Calculated properties

* V_O defect in the interface region of Si4O5N2 on Si(001), 4.7 Å into the amorphous Si4O5N2 from interface 1, total charge +1, reaction: among the atoms of Si-H-Si, a step that breaks Si-H and forms N-H: hybrid DFT (HSE06) (remark: one path at one site in one model; the products have a lower arrangement; not checked against measurements) total-energy change from initial to final state 1.86 eV
* a regular Si-N bond near the interface of Si2N2O on Si(001), 2.2 Å into the amorphous Si2N2O from interface 1, total charge 0, reaction: Si-N + HF → Si-F + H-N: HISS (remark: one path at one site in one model; the bonds that change differ from those named; may include a change elsewhere in the stack; not checked against measurements) total-energy change from initial to final state -2.02 eV